Calculated properties

CaZn2Sb2 (No. 164) | vdW-DF-cx | enthalpy of formation: -0.4 eV/atom